First-principles data

NiMg$_{2}$P$_{2}$ [I4/mmm, No. 139]; r2SCAN+rVV10; ρ 3.55 g/cc; energy above the convex hull of competing phases 191 meV per atom; cohesive energy of the solid 3.65 eV/atom; density of states at the Fermi level 0.42 per eV per atom
Zn$_{3}$Ti$_{2}$Si [P6$_{3}$/mmc, No. 194]; DFT (r2SCAN); mean atomic volume 14 A^3/atom
VS [P63/mmc]; DFT (r2SCAN); net magnetization 0.0 μ_B/atom
Mo7Si3 [Pmc21]; DFT (r2SCAN); mean atomic volume 14 A^3/atom